First-principles data

Hf2Zr3VN6 (space group C2), neutral missing Zr atom (Va_Zr) (site 1 of 3), 36-atom simulation cell by PBE → electronic DOS in a window of about ±0.4 eV centered on the Fermi energy 0.295 states/eV per atom, spin polarisation near the Fermi level 1.84 %, cell spin magnetic moment 3.385 μ_B, largest local magnetic moment (spin contribution) 1.717 μ_B